Calculations on an In atom (neighbours O at 2.09, 2.09, 2.14, 2.19 and 2.27 Å; nearest metal Zn at 2.90 Å; 4.08 Å from the defect) at an O vacancy holding one H (charge 0; as H on metal; the missing O was bonded to 2 In and 1 Ga; nearest metals Ga at 1.7 Å, In at 1.9 Å, Ga at 3.3 Å, In at 3.4 Å and Zn at 3.7 Å) in low-density a-InGaZnO4 (ρ = 4.75 g/cm³) with HSE06 on r²SCAN geometries (remark: not checked against measurements; a learned potential made the glass; this method's Ga and In couplings were 30 to 70% too small in two measured radicals; the isotropic part lacks core polarization; this form is never the stable one in HSE06) yield an A_iso(¹¹⁵In) of 228 MHz, a smallest-magnitude principal value of the ¹¹⁵In hyperfine tensor of 221 MHz, an intermediate-magnitude principal value of the ¹¹⁵In hyperfine tensor of 222 MHz and a largest-magnitude principal value of the ¹¹⁵In hyperfine tensor of 241 MHz.
With DFT-r2SCAN, we obtain for an In atom (neighbours O at 2.02, 2.14, 2.16, 2.20 and 2.24 Å; nearest metal Zn at 2.99 Å; 2.41 Å from the defect) at an O vacancy (charge +1; the missing O was bonded to 4 In; nearest metals In at 2.2 Å, In at 2.3 Å, In at 2.4 Å, In at 2.5 Å and In at 3.2 Å) in amorphous multicomponent oxide with In, Ga and Zn cations in a mole ratio of 4:2:3 (remark: not checked against measurements; a learned potential made the glass; it may ionize in a larger cell; this method's Ga and In couplings were 30 to 70% too small in two measured radicals; the isotropic part lacks core polarization; this form is never the stable one in HSE06) an A_iso(¹¹⁵In) of 557 MHz, a smallest-magnitude principal value of the ¹¹⁵In hyperfine tensor of 542 MHz, an intermediate-magnitude principal value of the ¹¹⁵In hyperfine tensor of 542 MHz and a largest-magnitude principal value of the ¹¹⁵In hyperfine tensor of 587 MHz.
With HSE06 on r²SCAN geometries, we obtain for an In atom (neighbours O at 2.11, 2.17, 2.18, 2.19, 2.21 and 2.23 Å; nearest metal Zn at 2.88 Å; 3.48 Å from the defect) at an O vacancy holding one H (charge 0; as H on metal; the missing O was bonded to 2 In and 2 Zn; nearest metals Zn at 1.9 Å, In at 2.0 Å, Zn at 2.0 Å, In at 2.5 Å and In at 3.5 Å) in amorphous multicomponent oxide with In, Ga and Zn cations in a mole ratio of 2:1:3 (remark: not checked against measurements; a learned potential made the glass; it may ionize in a larger cell; this method's Ga and In couplings were 30 to 70% too small in two measured radicals; the isotropic part lacks core polarization; this form is never the stable one in HSE06) an A_iso(¹¹⁵In) of 63.4 MHz, a smallest-magnitude principal value of the ¹¹⁵In hyperfine tensor of 61.4 MHz, an intermediate-magnitude principal value of the ¹¹⁵In hyperfine tensor of 62.0 MHz and a largest-magnitude principal value of the ¹¹⁵In hyperfine tensor of 66.7 MHz.
With LAK on r²SCAN geometries, we obtain for an In atom (neighbours O at 2.10, 2.11, 2.14, 2.16, 2.31 and 2.37 Å; nearest metal In at 2.99 Å; 4.02 Å from the defect) at an O vacancy holding one H (charge 0; as H on metal; the missing O was bonded to 2 In, 1 Ga and 1 Zn; nearest metals In at 1.9 Å, In at 2.0 Å, In at 2.6 Å, In at 2.8 Å and Ga at 3.4 Å) in amorphous multicomponent oxide with In, Ga and Zn cations in a mole ratio of 2:3:1 (remark: not checked against measurements; a learned potential made the glass; the isotropic part lacks core polarization; this form is never the stable one in HSE06) an A_iso(¹¹⁵In) of 56.7 MHz, a smallest-magnitude principal value of the ¹¹⁵In hyperfine tensor of 55.8 MHz, an intermediate-magnitude principal value of the ¹¹⁵In hyperfine tensor of 56.5 MHz and a largest-magnitude principal value of the ¹¹⁵In hyperfine tensor of 57.7 MHz.